Calculated properties

Within r²SCAN+rVV10, monoclinic (P21/c) Hf0.5Zr0.5O2 with uncompensated vacancies on 3.12% of the O sites (clamped to the polar phase's (001) plane at -2% biaxial strain, in its own lowest orientation, one quasi-random Hf16Zr16O62 cell) is found to have a cell volume normalized per cation site of 33.50 Å^3 and a mean in-plane stress (tensile positive) of -9.5 GPa.
Within r²SCAN+rVV10, the reaction OH* + EtOH → OEt* + H2O (surface group's replacement) on hydroxylated monoclinic HfO2(-111), with 2.3 terminal OH and 2.3 bridging OH per nm² (1.31 nm² cell) (remark: the saddle covers only part of the step) is found to have a change in zero-point energy from the adsorbed initial state to the transition state of -0.01 eV and a ΔZPE (separated reactants → transition state) of 0.05 eV.
A Zr atom (in C9H17N2Zr; bonded to 2 N and 5 C, and to Si of the surface) of the adsorbed product of the step Si-H* + ZrCp(NMe2)3 → Si-Zr(C5H5)(NMe2)2* + HNMe2 on H/Si₀.₅Ge₀.₅(100)-(2×1) with two H per dimer, one on each atom (surface coverage 0.82 nm⁻²) was studied in r²SCAN+rVV10 (remark: one random arrangement of the alloy; the product may have lower forms), where its smallest bonded Zr–N distance equals 2.01 Å, its largest bonded Zr–N distance equals 2.04 Å, its smallest bonded Zr–C distance equals 2.50 Å, its largest bonded Zr–C distance equals 2.57 Å, its Zr–Si bond length to the surface equals 2.85 Å and its height z (z = 0 at the top heavy atom of the adsorbate-free surface) equals 2.9 Å.
An As substitutional on Al (As_{Al}) in 2H-AlN (net spin moment: 0 μB for charge 0, 1 μB for charge -1) was studied in DD-r²SCAN (remark: one charge is never the lowest (negative U); such values missed their lab check), where its vertical absorption energy for exciting an electron from the defect at charge -1 to the conduction band equals 3.23 eV and its vertical luminescence energy for valence-band hole capture, initial defect charge -1 equals 3.41 eV.
the reaction of the HF₂⁻ anion with SiF₃–OSiF₃ (model compound for SiO₂) that cleaves the Si–O linkage in water (3 additional explicit H₂O, etchant at 1 mol L⁻¹, associative reaction path) was studied in ωB97M-V/SMD//B3LYP-D4 (remark: this method missed its lab check; rough, as its top isn't a saddle), where its gas-phase ΔEel part of the activation Gibbs energy at 25 °C equals -80.9 kJ/mol, its contribution of implicit solvation to the free energy of activation at 25 °C equals 43.6 kJ/mol, its ZPE correction to the activation free energy at 25 °C equals 5.2 kJ/mol and its thermal enthalpy part of the Gibbs energy barrier at 25 °C equals 2.5 kJ/mol.
Mo on Ga's site in beta-Ga2O3 (space group C2/m) (on the Ga site with 6 O neighbours at a mean 2.00 Å, net spin 2 μB at charge +1 and 3 μB at charge 0) was studied in HISS + one-dimensional multiphonon theory with HSE06 coupling (remark: other routes probably dominate; such values missed their lab check badly, and real capture can be far faster), where its electron-capture cross section of the +1 charge state at 300 K, direct multiphonon process equals 6e-16 cm².
the reaction Hf(N(CH3)2)3(NH)* → Hf(N(CH3)2)2(NH)* + N(CH3)2* on Hf/N-terminated HfN(100) was studied in optB88-vdW//rev-vdW-DF2 (remark: this method puts whole depositions too far uphill), where its ΔE of reaction with adsorbates at infinite separation equals 0.47 eV.
Within HSE06 on r²SCAN geometries, an H atom (of a hydroxyl; nearest O at 0.971 and 2.40 Å; its O has In at 2.17 Å (which has 5 O), In at 2.26 Å (6 O), Zn at 2.26 Å (5 O)) at interstitial H (charge +1; as a hydroxyl; nearest metals In at 2.6 Å, Zn at 2.7 Å, In at 2.8 Å, Zn at 2.9 Å and In at 3.0 Å) in amorphous In-Ga-Zn oxide (In:Ga:Zn = 1:2:1) (remark: such values missed their lab check, which had only other elements; a learned potential made the glass) is found to have a ²H quadrupolar coupling constant (C_Q) of 0.286 MHz and a quadrupolar asymmetry of 0.04.
Within r²SCAN-D4//ωB97X-D3(BJ), the gas-phase ion-pair formation e⁻ + YCl3(py) → YCl2(py)⁺ (rearranged) + Cl⁻ + e⁻ (py: pyridine) (remark: not checked against measurements) is found to have an Eth (thermochemical, 0 K) of 7.26 eV.
HBr-treated bixbyite Y₂O₃(111) (bare before treatment, 4.6 HBr/nm² adsorbed) (A = 1.94 nm² per surface cell) was studied in r²SCAN+rVV10 (remark: a rebuilt layer, which a real surface needn't reach), where its mean atoms-in-molecules (AIM) charge by Bader partitioning for added Br with Y coordination number 3 equals -0.75 e and its average Br-Y distance for added Br with 3 bonded Y neighbors equals 3.015 Å.
the reaction Ru(acac)2(CO)2* → Ru(CH3C(O)CHC(CH2)O)(acac)(CO)2* + H* on Ru(10-11) (acac: acetylacetonate) was studied in harmonic transition-state theory on rev-vdW-DF2 (remark: this method missed its lab check on barriers; close to its periodic image, so may depend on the cell's size), where its log10 of the forward rate constant in s⁻¹ at 200 °C equals 12.3, its log10 of the forward rate constant in s⁻¹ at 300 °C equals 12.3, its log10 of the forward rate constant in s⁻¹ at 400 °C equals 12.4, its log10 of the site-normalized backward rate constant in s⁻¹ at unit coverages, 300 °C equals 3.4 and its log10 of the probability of reaction per surface impingement from the gas at 300 °C equals 0.0.
Within r²SCAN+rVV10, a shorted capacitor of wurtzite Al0.67Sc0.33N (0001) between Ti-ended TiN(111) electrodes (8 cation planes thick, ordered alloy with zigzag chains of the rarer cation, rock-salt TiN strained to fit the film, single domain, with 1/3 F added for each outermost cation at its top interface, polarized away from the top interface) (remark: not checked against measurements; the electrode is strained by up to 5.6%; an interface reacted; a band edge is near the Fermi level in r2SCAN+rVV10, so carriers may spill into the film) is found to have an out-of-plane electric field in the film (negative when opposite to the polarization) of 8.6 MV/cm.
Within DFT (r2SCAN), an O atom (bonded to 2 In and 2 Zn; to 1 In and 2 Zn without the defect; 2.88 Å from the defect) at interstitial H (charge -1; as H on metal; nearest metals Zn at 1.6 Å, Zn at 2.4 Å, In at 2.7 Å, In at 3.3 Å and In at 3.4 Å) in amorphous InZnO_x (In/Zn = 2/1) (remark: such values missed their lab check; a learned potential made the glass; usually not the lowest form at this charge) is found to have a NQCC C_Q for ¹⁷O of 0.84 MHz and a quadrupolar asymmetry of 0.72.
An In atom (bonded to 6 O; 3.87 Å from the defect) at an O vacancy (charge +2; the missing O was bonded to 3 Ga; nearest metals Ga at 1.4 Å, Ga at 2.2 Å, Ga at 2.4 Å, Ga at 3.4 Å and Ga at 3.5 Å) in amorphous InGaO_x (In/Ga = 1/5) was studied in LAK on r²SCAN geometries (remark: such values missed their lab check, which had only other elements; a learned potential made the glass; the structure isn't a minimum in HSE06; includes a lasting rearrangement of the glass), where its ¹¹⁵In quadrupolar coupling constant C_Q equals 183 MHz.
the aqueous conversion of [Y(NO3)(OH)(H2O)5]⁺ (distorted dodecahedral, singlet, ligand bound by 2 O) to [Y(NO3)(OH)(H2O)6]⁺ (dodecahedral, singlet, ligand bound by 1 O) (balanced by liquid water; ligand, in any protonation state: nitrate) was studied in ωB97M-V/SMD//B3LYP-D4 with no outer waters (remark: not checked against measurements), where its standard Gibbs free energy change at 25 °C equals 12.2 kJ/mol.
The reaction Zr(CH3CN)2* + 4 F* → Zr vacancy + ZrF4(CH3CN)2(g) at a top Zr atom (originally bonded to 6 F) on (100) face of β-ZrF₄ (A = 1.54 nm² per surface cell) was studied in rev-vdW-DF2//r²SCAN+rVV10 (remark: not checked against measurements), where its ΔE_des of the etch product equals 3.63 eV.
A Zn atom (bonded to 4 O at 1.86 to 2.01 Å) in amorphous mixed oxide of indium, gallium and zinc in the atomic proportions 1:3:2 (quenched, defect-free, sample ID 6) was studied in DFT (r2SCAN) (remark: such values missed their lab check; a learned potential made the glass), where its ⁶⁷Zn NQCC (C_Q) equals -23.2 MHz and its quadrupolar asymmetry equals 0.57.
An N atom (in a molecule with no bond to the surface; bonded to H, C and Si; donating an H bond to O) of intact adsorbed SiH2(NHtBu)2 on hydroxylated α-Al2O3(0001), with 15.3 bridging OH per nm² (coverage 0.73 per nm²) was studied in r²SCAN+rVV10, where its d(N–H) equals 1.02 Å, its d(N–C) equals 1.47 Å, its d(N–Si) equals 1.70 Å, its hydrogen-bond distance from the donated H to the O acceptor equals 1.99 Å and its height z (z = 0 at the top heavy atom of the adsorbate-free surface) equals 3.0 Å.
Within LAK on r²SCAN geometries, Fd-3m Si with [Be_Si] = 1.5×10²¹ cm⁻³ (3.12% of lattice sites) (neutral dopants in a periodic supercell, undoped r2SCAN lattice parameters, without SOC) (remark: not checked against measurements) is found to have a dopant-induced VB edge shift (host-core reference) of 0.349 eV, a remaining spectral weight at the top of the valence band of 90 %, a Be share of the VB edge of 7.6 %, a host-core-aligned shift of the conduction band minimum (CBM) with doping of 0.195 eV, a fraction of spectral weight preserved at the conduction band edge of 98 % and a Be-projected weight of the conduction-band edge of 1.0 %.
the P6₃mc phase of GaN with 1.39% of its gallium atoms replaced by hafnium (6.1×10²⁰ cm⁻³) (neutral dopants in a periodic supercell, undoped r2SCAN lattice parameters, without SOC) was studied in LAK on r²SCAN geometries (remark: not checked against measurements), where its εF − εc for the undoped host with a jellium background at matched electron concentration equals 0.931 eV.
An In atom (with a share of the trapped electrons; neighbours O at 2.10, 2.13, 2.17 and 2.18 Å; nearest metal In at 2.91 Å; 2.94 Å from the defect) at interstitial H (charge -1; as a hydroxyl; nearest metals Zn at 2.5 Å, Zn at 2.6 Å, Zn at 2.7 Å, Zn at 2.8 Å and Zn at 2.9 Å) in amorphous InZnO_x (In/Zn = 1/2) was studied in HSE06 on r²SCAN geometries (remark: such values missed their lab check, which had only other elements; a learned potential made the glass; it may ionize in a larger cell; metals trap two of the electrons, and in HSE06 such forms are almost never as stable as charge +1; includes a lasting rearrangement of the glass; the sign means little, as η is near 1), where its ¹¹⁵In quadrupolar coupling constant C_Q equals 111 MHz and its quadrupolar asymmetry equals 0.82.
Within RPBE at r²SCAN's lattice, a complex of a Mg substitutional on Si and a C-site vacancy (Mg_{Si}–V_{C}) in 4H-SiC (4H polytype, charge 0, Cs symmetry, local vibrational mode: the highest of 3, mostly of atoms other than the defect's Mg, in a phonon gap) (remark: its lab check passed, but had no case like this) is found to have a vibrational frequency in the harmonic approximation of 688 1/cm.
B at the (310)[001] Σ5 STGB of bcc W (interstitial dopant, areal concentration 1.26×10¹⁸ m⁻²) was studied in DFT (r2SCAN), where its nearest-neighbor B-W distance (shortest) equals 2.28 Å, its Bader-analysis charge state of the boron solute (negative = electrons gained) equals -1.19 e and its expansion normal to the boundary relative to the clean boundary equals 0.04 Å.
Within DFT (r2SCAN), a Zn atom (bonded to 4 O and 1 H; to 4 O without the defect; 1.81 Å from the defect) at interstitial H (charge -1; as H on metal; nearest metals In at 1.8 Å, Zn at 1.8 Å, Zn at 2.8 Å, Zn at 2.9 Å and Zn at 3.0 Å) in amorphous InZnO_x (In/Zn = 1/5) (remark: such values missed their lab check; a learned potential made the glass; usually not the lowest form at this charge; the sign means little, as η is near 1) is found to have a ⁶⁷Zn NQCC (C_Q) of -22.6 MHz and a quadrupolar asymmetry of 0.95.